Simulation summary

## tetragonal Cr₂Rh₃Zn (#123)
GGA-PBEsol results
electronic DOS in a window of about ±0.2 eV centered on the Fermi energy: 1.072 states/eV per atom
electron spin polarization in an energy window around EF: 81.23 %
maximum local spin moment: 2.228 Bohr magnetons

## tetragonal NpOSe (#129)
PBEsol+U results
remark: doubtful
electronic DOS in a window of about ±0.2 eV centered on the Fermi energy: 1.036 states/eV per atom
electron spin polarization in an energy window around EF: 73.68 %

## rhombohedral AlB₃As₄ (112̄0) (#160), 5.2 Å film
r²SCAN results
electronic DOS in a window of about ±0.2 eV centered on the Fermi energy: 0.325 states/eV per atom

## rhombohedral SnAsSe₃ (#160)
r2SCAN+D3(BJ) results
electronic DOS in a window of about ±0.2 eV centered on the Fermi energy: 0.481 states/eV per atom

## tetragonal Ti₄Rh₅Al (110) (#123), 4.1 Å film
HSE results
electronic DOS in a window of about ±0.2 eV centered on the Fermi energy: 0.614 states/eV per atom

## FeCu2Al4 (R-3m), (0001) surface, 13.2 Å film
PBEsol+SOC results
remark: doubtful
electronic DOS in a window of about ±0.2 eV centered on the Fermi energy: 0.597 states/eV per atom
maximum local spin moment: 0.001 Bohr magnetons

## rhombohedral ScFe₆Ge₄ (0001) (#166), 13.1 Å film
r²SCAN results
remark: not the ground state
electronic DOS in a window of about ±0.2 eV centered on the Fermi energy: 0.468 states/eV per atom
electron spin polarization in an energy window around EF: -0.77 %
maximum local spin moment: 2.907 Bohr magnetons

## YCu2Si2 (I4/mmm), (100) surface, 3.9 Å film
GGA-PBEsol results
electronic DOS in a window of about ±0.2 eV centered on the Fermi energy: 0.383 states/eV per atom

## orthorhombic Y₂IrNiAl (100) (#44), 6.2 Å film
GGA-PBEsol results
electronic DOS in a window of about ±0.2 eV centered on the Fermi energy: 0.688 states/eV per atom

## rhombohedral Ta₁₂Cr (101̄1) (#166), 13.8 Å film
r2SCAN+SOC results
electronic DOS in a window of about ±0.2 eV centered on the Fermi energy: 0.936 states/eV per atom

## rhombohedral Mn₃C₂ (0001) (#167), 8.8 Å film
MS0 results
electronic DOS in a window of about ±0.2 eV centered on the Fermi energy: 0.390 states/eV per atom
electron spin polarization in an energy window around EF: -67.63 %
maximum local spin moment: 2.847 Bohr magnetons

## MgIrZn2 (I4/mmm), (100) surface, 5.7 Å film
HSE results
remark: doubtful
electronic DOS in a window of about ±0.2 eV centered on the Fermi energy: 0.345 states/eV per atom